Calculated properties

Q: What does r2SCAN+rVV10 give for H2 adsorbed on amorphous MoO3 with 4.1 OH per nm² (a model of molybdenum's native oxide), carrying the product of O-H* + Ru(acac)2(CO)2 → O-Ru(acac)(CO)2* + Hacac (cell footprint 1.46 nm²) (remark: one patch of a glass that a learned potential made; the precursor's own reaction is doubtful)?
A: The d(H_ads–O_surf), shortest is 2.59 Å and the Bader charge of the adsorbate is 0.00 e.

Task: estimate the r2SCAN+rVV10 result for the reaction O-H* + HfCpCl3 → O-HfCl3* + CpH (HfCpCl3 = trichloro(cyclopentadienyl)hafnium) at a full inhibitor layer of butanethiol (bound by BuSH + OH* → C4H9S* + H2O; 3.3 per nm²) on a-HfO2 (6.7 OH/nm²) (cell footprint 1.19 nm²) (remark: not checked against measurements; a surface atom is drawn up, over an unknown barrier; one patch of a glass that a learned potential made).
Answer: reaction energy to the adsorbed products, relative to the separated reactants 0.32 eV